B3LYP-D4/C-PCM run on the first intermediate in the aqueous cleavage of the In-As bond of In(OH)2(H2O)-AsH2 (a cluster model of InAs) by HF, 1 further explicit water, etchant at 1 mol/L, a path on which the metal first binds the new group; at this point: with the bond whole and a new group other than water on the metal finished: In–As distance to the leaving group = 2.581 Å, indium–fluorine distance in the new bond = 2.103 Å, angle of the new bond relative to the bond to the leaving group = 116 deg
B3LYP-D4/C-PCM run on the first intermediate in the aqueous oxidation of the In-As bond of In(OH)2(H2O)-AsH2 (a cluster model of InAs) by H2O2, 1 further explicit water, etchant at 1 mol/L, multistep oxidation; at this point: with the bond whole and no new group other than water on the metal after the oxidant has split finished: In–As distance to the leaving group = 2.686 Å